First-principles data

1. a-Zr0.9Al0.1O1.95/GaN gate stack: dielectric-dependent PBE0 (remark: a learned potential made the glass) computed Eg,ins 5.645 eV
2. ZrSiS(001) (P4/nmm)/NbN(10-10) (P-6m2): r2SCAN+rVV10 W_sep 0.44 J/m², shortest nearest-neighbor distance across the interface 3.10 Å, Φ(ZrSiS) − Φ(NbN) -0.79 eV
3. NaCl(110)/Au(111) interface: r2SCAN+rVV10 equilibrium interfacial distance d0 2.88 Å
4. YNi/β-Ga2O3(100) contact: r2SCAN with HSE06 band edges (remark: this method failed its lab check) electron injection barrier 0.12 eV, hole injection barrier 4.06 eV
5. SiO2/Si(110):Sb_Si, interface site, graded model, incorporated dose: 1.59x10^14 at/cm2: r2SCAN (remark: another sort of site lies lower; a nearly equal site gives another shift; energies inside the oxide are probably several eV too high; an idealized interface; this method failed its lab check) energy at the Si site in bulk SiO2 relative to the main interface site 5.44 eV
6. Ga in place of Si at the interface of SiO2 on Si(110), graded model, 1.59×10¹⁴ per cm²: r2SCAN (remark: an idealized interface; this method failed its lab check) ΔE_seg (bulk Si → interface) -0.12 eV
7. GaAs0.375P0.625/GaP on GaP(001): HSE06 with spin–orbit coupling conduction band offset (GaP relative to GaAs0.375P0.625) 0.015 eV, valence band offset (GaAs0.375P0.625 relative to GaP) 0.313 eV, computed bandgap of GaAs0.375P0.625 1.890 eV, computed bandgap of GaP 2.218 eV
8. Pd2As/β-Ga2O3(100) contact: r2SCAN with HSE06 band edges (remark: this method failed its lab check) electron injection barrier 0.77 eV, hole injection barrier 3.41 eV